First-principles data

Formula, Symmetry, Case, Method, Remark, Result
GaAlN2, P3m1, +0.5% biaxial strain in the (0001) plane, SevenNet-l3i5 (machine-learned potential), -, average volume per atom 11 Å^3/atom
PZT 50/50, Pmm2, biaxially strained by +4.5% in the (001) plane, GGA-PBEsol, -, mean in-plane stress (negative in compression) 4.187 GPa
WMoSe2Te2, P-6m2, -0.5% biaxial strain in the (0001) plane, PBE+D3(BJ), -, E_strained − E_unstrained 0.718 meV per atom; mean in-plane stress (negative in compression) -0.982 GPa
Zn8S7Se, P3m1, under 20 GPa, DFT-LDA, -, harmonic mean of the directional hole effective masses 0.413 m0
CrTiCN, Pmmm, -, GGA-PBE, doubtful: it includes the strain energy of another functional's geometry, ΔHf -0.7 eV/atom
Cd2Pt, Fm-3m, -, GGA-PBE, -, C44 15.45 GPa; Poisson's ratio (Voigt–Reuss–Hill average) 0.412; aggregate compressional wave velocity VP 3.117 km s⁻¹; polycrystalline shear wave velocity 1.204 km s⁻¹; Debye temperature from elastic wave velocities 144.5 K
Sc2I3Br3, R3, -, PBE+D3(BJ), -, bulk modulus 14 GPa
Ni6BSn2, P-62m, -, MACE-MPA-0 (machine-learned potential), without LO-TO splitting, highest-frequency Γ mode without LO–TO splitting 494 cm^-1